Computed values

At the DFT (r2SCAN) level, orthorhombic Ca$_{2}$Au$_{4}$Zn$_{3}$Ga (C222, orthorhombic) shows a cell length a of 5.995 Å, a unit cell dimension b of 6.031 Å and a unit-cell parameter c of 11.07 Å.
According to DFT (r2SCAN), monoclinic YSeO$_{3}$F (P2$_{1}$/m, monoclinic) has a cell length a of 4.387 Å, a unit cell dimension b of 7.012 Å, a unit-cell parameter c of 6.562 Å and a β (conventional cell) of 95.67 deg.